Computed values

Compound	Symmetry	Theory	Formation energy per atom [eV per atom]	measured
LiCaFeAs2	P21/c	GGA-PBEsol	-0.6	-
2H-NbS2	-	rev-vdW-DF2	-1.1	NbS2 (phase not stated): formation enthalpy -356 kJ/mol (298.15 K)
NaAsF6	R3, rhombohedral	r²SCAN	-2.5	-
AcPtSb	F-43m	r²SCAN	-1.2	-
PrPd5Cu2	I4/mmm, tetragonal	GGA-PBEsol	-0.4	-
Sb2SiO5	Cmc21, orthorhombic	r²SCAN	-2.0	-
BaTl2	Imma	r²SCAN	-0.5	-
Mg3In	Fm-3m, cubic	r²SCAN	-0.1	-
TlF	Cmcm	r²SCAN+rVV10	-1.9	TlF (Pbcm): formation enthalpy -325 kJ/mol (298 K)
Zr3Rh5	Cmcm, orthorhombic	r²SCAN	-0.9	-
Lu2OH2I2	R3m, rhombohedral	r²SCAN+D3	-1.8	-
TaSiSb	P4/nmm	rev-vdW-DF2	-0.3	-